First-principles data

When cinnabar HgTe ((0001) biaxial strain, ε = +2%) is calculated with PBEsol, the m$_{e}$* is 0.40 m_e. In the lab, unstrained HgTe (zincblende) shows an electron mass of 0.03 m_e (density-of-states).

We ran PBE+U on B2 Eu2 Gd1 Rh7 (P6$_{3}$/mmc) and found that its maximum spin magnetic moment on a single atom is 6.920 Bohr magnetons.

When Al2 La1 Lu1 O6 (Fm$\bar{3}$m) is calculated with PBEsol, the volume is 10.3 Å³ per atom.

When Lu1 O4 Ta1 (R$\bar{3}$m) is calculated with PBE (remark: without LO-TO splitting), the maximum zone-center phonon frequency (no LO-TO splitting) is 690 cm^-1.

When F6 Li1 Na2 Tl1 (Fm$\bar{3}$m) is calculated with PBE, the volume is 14.5 Å³ per atom.

We ran GW (G0W0 from PBE) on ScAlO3 (R3c) and found that its calculated lowest direct band-gap energy E$_{dir}$ is 7.368 eV.

When Sb1 Sc1 Se2 Te1 (P2/m) is calculated with PET-MAD-S 1.6+D3(BJ) (machine-learned potential), the volume is 27.4 Å³ per atom.

We ran PBE on O5 Sb1 Ta1 (I4mm) and found that its m$_{e}$* is 0.94 m_e.

We ran PBEsol on Hf1 Mo3 N6 W2 (P$\bar{3}$m1) (at 8 gigapascals) and found that its volume change is -2.075 %.

We ran MACE-MPA-0 (machine-learned potential) on ordered PbSe$_{0.5}$Te$_{0.5}$ (R$\bar{3}$m) and found that its formation enthalpy is -0.50 eV atom⁻¹.

We ran PBEsol on In5Al2N7 (C2) (-1.6% biaxial strain in the (001) plane) and found that its lattice parameter a is 10.59 Å, its cell length b is 4.724 Å, its lattice parameter c is 7.711 Å, its density is 6.318 g/cm3, its average distance from each atom to its closest neighbor is 1.997 Å and its smallest first-neighbour distance of indium is 2.126 Å.

When Ge1 N4 Si1 Sn1 (Pm) ((001)-plane biaxial strain: +2%, cell clamped out of plane) is calculated with PBE, the average distance from each atom to its closest neighbor is 1.844 Å, the smallest first-neighbour distance of tin is 2.012 Å and the longest Sn–X distance (X = first-shell neighbor) is 2.129 Å.

We ran optB88-vdW on B2 AlRh (Pm-3m) and found that its VRH Poisson's ratio is 0.308, its longitudinal sound velocity v$_{l}$ (polycrystalline) is 6.255 km/s, its isotropic aggregate V$_{S}$ is 3.294 km/s and its elastic Debye temperature θ$_{D}$ is 460.4 K.

We ran r²SCAN on Bi1 Cr1 Mn6 O12 (Cm) and found that its maximum spin magnetic moment on a single atom is 3.880 Bohr magnetons.

We ran r²SCAN on Ag3 Al8 Cu1 (C222) (remark: doubtful) and found that its density of states N(E) averaged over approximately E$_{F}$ ± 0.4 eV is 0.279 states/eV per atom.

We ran PBE+D3(BJ) on Br1 Mg2 P1 (R3m) and found that its volume is 26.5 Å³ per atom.

We ran SevenNet-l3i5 (machine-learned potential) on hexagonal MnCoGe (P6$_{3}$/mmc) ((0001) biaxial strain, ε = +1.6%) and found that its volume is 12.6 Å³ per atom.

When Nb1 Se2 Te6 W3 (Pm) is calculated with r2SCAN+D3(BJ), the volume is 24.9 Å³ per atom.

When ordered Al$_{0.5}$In$_{0.5}$N (P$\bar{4}$m2) (lattice parameters set to AlGaN$_{2}$ values) is calculated with PW91, the calculated E$_{g}$ is 1.72 eV. Experimentally, Al0.5In0.5N (alloy, wurtzite, P63mc) has an optical gap of 2.56 eV (film, sputtered on sapphire, degenerate n-type 10^20-10^21 cm-3, Burstein-Moss shifted).

We ran PBE on Ba3 S4 Te3 Zr2 (I4mm) and found that its lattice parameter a is 5.114 Å, its lattice parameter c is 29.68 Å, its density is 4.729 g/cm3, its average distance from each atom to its closest neighbor is 2.787 Å, its smallest first-neighbour distance of zirconium is 2.361 Å and its longest Zr–X distance (X = first-shell neighbor) is 2.784 Å.

We ran LDA on Ni1 Ru1 (R$\bar{3}$m) ((0001) biaxial strain, ε = -1.6%) and found that its density of states N(E) averaged over approximately E$_{F}$ ± 0.2 eV is 1.220 states/eV per atom, its Fermi velocity averaged over the Fermi surface is 3.874 10⁵ m/s and its E(ε) − E(0) is 13.57 meV/atom.

When Be2 Hg3 S8 Zn3 (P3m1) is calculated with PET-OMAD-S (machine-learned potential), the minimum optical phonon frequency ω$_{min}$ at the Γ point (imaginary modes negative) is 19.48 cm^-1.

We ran PBE on Hf2 Mo1 O8 Zr1 (P2) and found that its formation enthalpy is -2.99 eV atom⁻¹.

When Fe3 Pd1 (R$\bar{3}$m) is calculated with PW91, the magnetic moment is 2.07 μB per atom.

When K2Si4O9 (P-1) is calculated with PBEsol, the longest K–X distance (X = first-shell neighbor) is 3.062 Å.

We ran r²SCAN on MoWTi2O8 (Cm) and found that its volume is 12.2 Å³ per atom.

We ran PET-OMat-S (machine-learned potential) on ordered HgS$_{0.5}$Se$_{0.5}$ (R$\bar{3}$m) and found that its single-crystal elastic constant C44 is 21.56 GPa, its VRH Poisson's ratio is 0.344, its longitudinal sound velocity v$_{l}$ (polycrystalline) is 3.073 km/s, its isotropic aggregate V$_{S}$ is 1.499 km/s and its elastic Debye temperature θ$_{D}$ is 176.1 K.

When Ag3In (Cmmm) is calculated with LAK (remark: doubtful: it includes the strain energy of another functional's geometry), the structural energy difference relative to the Cm form is 42.19 meV/atom.

When Al3 Cu3 Ni2 (P$\bar{6}$m2) is calculated with PBE, the volume is 13.3 Å³ per atom.

We ran PBEsol on Bi2O2Se (I4/mmm) (-2.4% uniaxial strain along [001]) and found that its E(ε) − E(0) is 3.865 meV/atom and its σ$_{uniaxial}$ (tensile > 0) is -2.692 GPa.

We ran PW91 on cubic perovskite SrNbO$_{3}$ and found that its density of states N(E) averaged over approximately E$_{F}$ ± 0.2 eV is 0.238 states/eV per atom.

When Sn2GeSiO8 (P2/m) is calculated with revPBE+D3(BJ) (remark: without LO-TO splitting), the maximum zone-center phonon frequency (no LO-TO splitting) is 840 cm^-1.